First-principles data

crystal; functional; remark; hole barrier [eV]; experimental value
Al0.6Nb0.4O1.9 on top of GaN; r²SCAN with hybrid band edges; "a learned potential made the glass; this method missed its lab check"; 1.311; -
Tm2O3 on top of monolayer MoS2; r²SCAN with hybrid band edges; "a learned potential made the glass; this method failed its lab check; 4f levels left out"; 0.246; -
Be0.5Si0.5O1.09N0.27 on top of monolayer MoS2; r²SCAN with hybrid band edges; "a learned potential made the glass; this method failed its lab check"; 2.253; -
Sc0.9Ti0.1O1.55 on top of GaN; r²SCAN with hybrid band edges; "a learned potential made the glass; this method missed its lab check"; 0.943; -
CuAl(001) contact to PtAs2(100); r²SCAN+rVV10 with HSE06 band edges; this method failed a lab check: a barrier's change between two metals on one substrate; 0.40; -
Ba0.8Nb0.2O1.3 on top of GaN; r²SCAN with hybrid band edges; "a learned potential made the glass; this method missed its lab check"; -0.06; -
amorphous Tm2O3 on 3C-SiC; r²SCAN with hybrid band edges; "a learned potential made the glass; this method failed its lab check; 4f levels left out"; 0.523; -
I4/mmm TiAl3(112) on Pm-3m Sr3BiN(100); r²SCAN+rVV10 with HSE06 band edges; this method failed a lab check: a barrier's change between two metals on one substrate; 0.29; -
Sr0.8Zr0.2O1.2 on top of GaN; r²SCAN with hybrid band edges; "a learned potential made the glass; this method missed its lab check"; 0.18; -
VIr3(110) contact to rhombohedral GeTe(11-20); r²SCAN+rVV10 with HSE06 band edges; this method failed a lab check: a barrier's change between two metals on one substrate; -0.16; -
Ba0.8Y0.2O1.1 on top of GaN; r²SCAN with hybrid band edges; "a learned potential made the glass; this method missed its lab check"; -0.125; -
Pd3Sn(100) contact to LaAsTe(001); r²SCAN+rVV10 with HSE06 band edges; this method failed a lab check: a barrier's change between two metals on one substrate; 0.26; -
Ti0.9Nb0.1O2.05 on top of GaN; r²SCAN with hybrid band edges; "a learned potential made the glass; this method missed its lab check"; 1.136; -
amorphous Nb0.8Hf0.2O1.75N0.44 on GaN; r²SCAN with hybrid band edges; "a learned potential made the glass; this method missed its lab check"; -0.001; -
SiGe(001) covered by Au2Bi; r²SCAN with HSE06 band edges; this method failed its lab check; 0.23; -
Cu2SnTe3(010) contact to PtAs2(110); r²SCAN+rVV10 with HSE06 band edges; this method failed a lab check: a barrier's change between two metals on one substrate; 0.24; -
Ti5Si4(001) contact to SrPo(100); r²SCAN+rVV10 with HSE06 band edges; this method failed a lab check: a barrier's change between two metals on one substrate; 0.56; -
CoSi2(110) contact to rhombohedral GeTe(11-20); r²SCAN+rVV10 with HSE06 band edges; this method failed a lab check: a barrier's change between two metals on one substrate; -0.07; -
Au(111) contact to rhombohedral GeTe(11-20); r²SCAN+rVV10 with HSE06 band edges; this method failed a lab check: a barrier's change between two metals on one substrate; -0.05; -
WN(0001) contact to BaMg2Bi2(0001); r²SCAN+rVV10 with HSE06 band edges; this method failed a lab check: a barrier's change between two metals on one substrate; 0.35; -
C2/c Cu6Sn5(110) on Pnma LaAsTe(100); r²SCAN+rVV10 with HSE06 band edges; this method failed a lab check: a barrier's change between two metals on one substrate; 0.21; -
amorphous Zr0.8Dy0.2O1.9 on GaN; r²SCAN with hybrid band edges; "a learned potential made the glass; 4f levels left out; this method missed its lab check"; 0.891; -
TiW(100) [bcc (100)] contact to rhombohedral GeTe(11-20); r²SCAN+rVV10 with HSE06 band edges; this method failed a lab check: a barrier's change between two metals on one substrate; 0.06; -
Ge(001) covered by RhO2; r²SCAN with HSE06 band edges; this method failed its lab check; -0.04; -
amorphous SiO2 on GaN(0001); r²SCAN with dielectric-dependent hybrid r²SCAN band edges; "a learned potential made the glass; doubtful; this method failed its lab check"; 2.88; the interface of GaN with SiO2: valence band offset 3.2 eV (GaN's edge is the higher, PEALD SiO2, XPS)
MoB2(10-11) contact to rhombohedral GeTe(11-20); r²SCAN+rVV10 with HSE06 band edges; this method failed a lab check: a barrier's change between two metals on one substrate; 0.15; -
BaPd(010) contact to CaMg2Bi2(10-11); r²SCAN+rVV10 with HSE06 band edges; this method failed a lab check: a barrier's change between two metals on one substrate; -0.02; -
Al0.8Si0.2O0.97N0.42 on top of GaN; r²SCAN with hybrid band edges; "a learned potential made the glass; this method missed its lab check"; 0.067; -
P63/mmc Re(0001) on R3m GeTe(11-20); r²SCAN+rVV10 with HSE06 band edges; this method failed a lab check: a barrier's change between two metals on one substrate; 0.25; -
AlGaSb2(110) covered by Pt; r²SCAN with HSE06 band edges; "this method failed a lab check: a barrier's change between two contacts on one III–V crystal; this method failed a lab check: a barrier's change between two nitrides or other such compounds on Si or Ge"; 0.31; -
α-W(100) contact to rhombohedral GeTe(11-20); r²SCAN+rVV10 with HSE06 band edges; this method failed a lab check: a barrier's change between two metals on one substrate; 0.06; -